- the reaction CNCO* → CN* + CO* on Co(0001): rev-vdW-DF2 (remark: not checked against measurements) reaction energy with each species adsorbed separately -1.10 eV